{"formula": "Zn2AlAsSe2", "sg": "Imm2, No. 44", "xc": "r2SCAN meta-GGA", "density [g/cm³]": 4.74, "energy above competing phases [meV/atom]": 9, "cohesive energy [eV/atom]": 3.18}
{"formula": "SbTe2", "sg": "C2/m, No. 12", "xc": "r²SCAN+D4", "density [g/cm³]": 5.81}
{"formula": "TlTa12S8", "sg": "C2, No. 5", "xc": "r2SCAN meta-GGA", "density [g/cm³]": 10.00, "energy above competing phases [meV/atom]": 33, "cohesive energy [eV/atom]": 6.58, "states at Fermi level [per eV per atom]": 0.27}
{"formula": "GdGe39PSe32S7", "sg": "P1", "xc": "r2SCAN meta-GGA", "density [g/cm³]": 4.82, "energy above competing phases [meV/atom]": 93, "cohesive energy [eV/atom]": 3.47}
{"formula": "Cs2ThSb2", "sg": "Ibam, No. 72", "xc": "r²SCAN+rVV10", "density [g/cm³]": 4.68, "cohesive energy [eV/atom]": 3.35}
{"formula": "Zn2PCl", "sg": "I-42d, No. 122", "xc": "r²SCAN+rVV10", "density [g/cm³]": 3.81, "energy above competing phases [meV/atom]": 23, "cohesive energy [eV/atom]": 2.73}
{"formula": "Ag3PO4 (trisilver phosphate)", "sg": "P-43m, No. 215", "xc": "r2SCAN meta-GGA", "density [g/cm³]": 6.08, "cohesive energy [eV/atom]": 4.11, "experiment": "Ag3PO4 (cubic, P-43n): density 6.37 g/cm³ (298 K)"}
{"formula": "Co2NiSi6", "sg": "P-3m1, No. 164", "xc": "r2SCAN meta-GGA", "density [g/cm³]": 5.05, "energy above competing phases [meV/atom]": 1, "cohesive energy [eV/atom]": 5.10, "states at Fermi level [per eV per atom]": 0.22}
{"formula": "Hf3C2As2", "sg": "P-3m1, No. 164", "xc": "r2SCAN meta-GGA", "density [g/cm³]": 10.71, "energy above competing phases [meV/atom]": 183, "cohesive energy [eV/atom]": 6.52, "states at Fermi level [per eV per atom]": 0.43}
{"formula": "MgBe4Se2S3", "sg": "C2, No. 5", "xc": "r²SCAN+rVV10", "density [g/cm³]": 3.10, "energy above competing phases [meV/atom]": 68, "cohesive energy [eV/atom]": 4.36}
{"formula": "LaVO4 (lanthanum orthovanadate)", "sg": "P2_1/c, No. 14", "xc": "r2SCAN meta-GGA", "density [g/cm³]": 5.04, "energy above competing phases [meV/atom]": 10, "cohesive energy [eV/atom]": 6.60}
{"formula": "Sc2Zr5O13", "sg": "R3", "xc": "r2SCAN meta-GGA", "density [g/cm³]": 5.45, "energy above competing phases [meV/atom]": 38, "cohesive energy [eV/atom]": 7.40, "experiment": "Sc2Zr5O13 (R-3): density 5420 kg/m³"}